Simulation summary

With DFT-LDA, we obtain for CdHg4SeTe4 (space group Imm2) (remark: doubtful: it includes the strain energy of another functional's geometry) an E_form of -0.2 eV per atom.